hybrid DFT (HSE06) gives the Ge_Ga defect in YGaAl2N4 (Pm, #6) (site fraction 1/4) a calculated widest gap near the Fermi level of 2.917 eV and a calculated gap between filled and empty levels of 0.000 eV.
DFT (r2SCAN) predicts that the neutral Vac_O defect in Rb2Sn2O3 (R-3m, #166) (simulation box of 28 atoms) has a calculated widest gap near the Fermi level of 0.661 eV and a calculated gap between filled and empty levels of 0.661 eV.
SCAN0 gives the P_S defect (4-fold site) in MgMnBi2S4Br2 (C2/m, #12) (site fraction 1/12) (remark: not the ground state; doubtful) a calculated widest gap near the Fermi level of 1.470 eV.
hybrid DFT (HSE06) gives MnGa2S3Te (P1, #1) a calculated widest gap near the Fermi level of 2.618 eV, a calculated gap between filled and empty levels of 2.618 eV and a largest spin moment on one atom of 4.490 μB.